DFT results

monoclinic In8RuP6As3 (#8), closely spaced dopants; PBEsol (remark: doubtful); interaction energy of the pair (negative for attraction): -0.356 eV
L12 Fe3Ni (#221); PBEsol; density of states within about 0.4 eV of the Fermi level: 1.432 states/eV per atom; spin polarisation near the Fermi level: 11.78 %; largest spin moment on one atom: 1.836 μB
BiSbS3 (Cm); PBE+D3(BJ); lattice constant a: 14.32 Å; lattice constant b: 3.842 Å; lattice constant c: 8.829 Å
trigonal Ga6P5N (#157); r2SCAN; bulk modulus: 98 GPa
rhombohedral CoAgAl4 (#166), Zn dopant on a Co site, substituted fraction x = 1/4; PBE; substitution energy: 0.94 eV
rhombohedral ScInN2(11-20) (#166), 8.2 Å thick film; PBEsol; computed band gap: 0.00 eV
Rb2Al2As2O7 (Imm2); PBEsol; volume: 17.9 Å³ per atom
orthorhombic TiMn2Sn(100) (#40), 4.4 Å thick film; PW91 (remark: doubtful); work function: 4.14 eV
orthorhombic Al3InSb2As2 (#35); HSE06+D3(BJ) (remark: doubtful: it includes the strain energy of another functional's geometry); energy of mixing from Al3InSb4 and Al3InAs4 in the P-43m structure: 32.00 meV/atom
rhombohedral In3GaAs4 (#160), Sb dopant on an As site (site 4 of 4), substituted fraction x = 1/16; PET-MAD-S 1.6 (machine-learned potential); substitution energy: 0.62 eV
tetragonal TiNbO4(100) (#119), 7.8 Å thick film; PBEsol; density of states within about 0.2 eV of the Fermi level: 0.179 states/eV per atom
monoclinic Hf2Al3NbC6 (#5); MACE-MPA-0 (machine-learned potential); volume: 11.3 Å³ per atom
HgZn3S4 (P3m1); HSE06@PBE; computed band gap: 1.92 eV
monoclinic Ni3Sn2Bi2 (#12); PBEsol; density of states within about 0.2 eV of the Fermi level: 0.456 states/eV per atom
monoclinic TaW(100) (#12), 11.2 Å thick film; EAM (force field); surface energy: 2.66 J/m²
trigonal CoNiAl (#156); EAM (force field); elastic constant C44: 65.02 GPa; Poisson's ratio (Hill average): 0.334; longitudinal speed of sound in a polycrystal: 6.393 km/s; transverse speed of sound in a polycrystal: 3.189 km/s; elastic Debye temperature: 468.9 K